First-principles data

| Compound | Functional | Distance to the nearest Se atom (at the easiest hop's saddle) [Å] | Height above the clean surface's outermost atom (at the easiest hop's saddle) [Å] | Bader charge (at the easiest hop's saddle) [e] | Magnitude of its Hirshfeld spin moment (at the easiest hop's saddle) [μB] |
|---|---|---|---|---|---|
| single adatom of Pd on a one-layer-thick WSe2 sheet | r2SCAN+rVV10 | 2.44 | 1.79 | 0.06 | 0.00 |